First-principles data

At the r2SCAN level, Ti₈PdSi₂Bi₄ in I-42m, #121 shows a ΔEf of -0.48 eV/atom.

According to r2SCAN+U, KCaMoF₆ in P-31c, #163 has a ΔEf of -3.32 eV/atom.

At the r2SCAN level, Y2Co4GaGe3 in P-4m2 shows a ΔEf of -0.47 eV/atom.

At the r2SCAN+rVV10 level, Sr2AuP in Fm-3m shows a ΔEf of -1.03 eV/atom.

At the r2SCAN+rVV10 level, RbLaTiS₄ in P2₁/m, #11 shows a ΔEf of -1.92 eV/atom.

At the r2SCAN+rVV10 level, Fr₂HgPo₂ in C2/m, #12 shows a ΔEf of -0.71 eV/atom.

According to r2SCAN+U, Sr₂CoFeO₆ in I4/mmm, #139 has a ΔEf of -2.06 eV/atom.

According to r2SCAN+U, KCu₃Cl₆ in C2/m, #12 has a ΔEf of -1.00 eV/atom.